DFT results

crystal; space group; case; functional; remark; result
KZn2BO3Cl2; R32; +1.5% biaxial strain in the (0001) plane; DFT (PBEsol); without LO-TO splitting; ω_max(Γ) 1230 1/cm
K2ThSnSe2S2; No. 10; -; r2SCAN+D3(BJ)-ATM; doubtful: it includes the strain energy of another functional's geometry; formation energy -1.56 eV per atom
ThTlInF6; No. 174; (0001) plane strained biaxially by +3%, remaining dimensions unchanged; HSE06 hybrid DFT; -; calculated energy gap 3.59 eV
MgCN2; No. 194; -; AM05; -; cell volume per atom 11.2 Å^3/atom
Mg2Ga2Se5; P-3m1; on the lattice of Mg2Al2Se5; HSE06+D3(BJ); -; calculated energy gap 1.49 eV
NaAgCdGeSe4; No. 82; ε = +1% along [100], all other strain components zero; r2SCAN meta-GGA; -; lowest optical-branch frequency at the BZ center (negative for an imaginary mode) 30.27 1/cm
ordered LaP0.25As0.25Sb0.5; No. 10; -; DFT (PBEsol); -; bulk modulus K 65 GPa
YTaAs; No. 139; +0.75% isotropic strain within the (001) plane; MS-B86bl; -; "DOS within ~0.2 eV of E_F 0.610 states/eV per atom; strain-induced change in total energy 1.803 meV/atom; avg. in-plane stress (+ = tension) 1.934 GPa"
MgZnGeO4; No. 36; -; MS1; -; formation energy -1.91 eV per atom
LiVO3; Cm; -; DFT (PBEsol); -; formation energy -2.37 eV per atom
FrRb3Br4; No. 65; -; PET-MAD-S 1.6 (machine-learned potential); -; bulk modulus K 11 GPa
Co2NiGe2; No. 160; at a pressure of 12 GPa; DFT (PBEsol); -; DOS within ~0.2 eV of E_F 0.474 states/eV per atom
ZrTiGeS6; P3m1; -; r2SCAN+D3(BJ); -; lowest optical-branch frequency at the BZ center (negative for an imaginary mode) 27.46 1/cm
ZrTi2Co6Ge3; Immm; -; PET-OMat-S (machine-learned potential); -; "transverse sound velocity v_t of the polycrystalline aggregate 2.959 km/s; elastic Debye temperature θ_D 420.0 K"
V5Pd; P4/mmm; on the lattice of Ti5Pd; HSE06 hybrid DFT; -; DOS within ~0.2 eV of E_F 0.683 states/eV per atom
HfPdAgIn; F-43m; -; PET-OMAD-S (machine-learned potential); -; formation energy -0.41 eV per atom
BaScMg2In2; No. 164; -; DFT-LDA; -; DOS within ~0.2 eV of E_F 0.672 states/eV per atom
CuC2N2Se2; No. 2; at the lattice parameters of CuC2N2S2; TASK; -; net magnetic moment μ 0.14 μ_B/atom
TiRuAl4; Cmmm; -; r2SCAN meta-GGA; -; "density ρ 3.887 g/cm3; average distance from each atom to its closest neighbor 2.612 angstrom; a 5.453 angstrom; unit cell dimension b 9.037 angstrom; c-axis lattice parameter 4.453 angstrom; mean Ru-site bond distance (CN = 10) 2.635 angstrom"
Ti2VSi2; No. 127; +1% [110] uniaxial strain; r2SCAN meta-GGA; -; "a 6.475 angstrom; c-axis lattice parameter 3.458 angstrom; density ρ 4.647 g/cm3; average distance from each atom to its closest neighbor 2.457 angstrom; shortest Ti–neighbor distance in the first coordination shell 2.502 angstrom; maximum first-shell bond length around titanium 2.627 angstrom"
TlSbS3; No. 36; -; r2SCAN+D3(BJ); without LO-TO splitting; ω_max(Γ) 298 1/cm
CsMgAuTe2; No. 67; -; r2SCAN meta-GGA; -; cell volume per atom 36.4 Å^3/atom
InGa2Al2P5; Cm; -; r2SCAN0; -; calculated minimum direct energy gap 3.019 eV
Ta3In; No. 123; -; optB88-vdW; -; cell volume per atom 19.0 Å^3/atom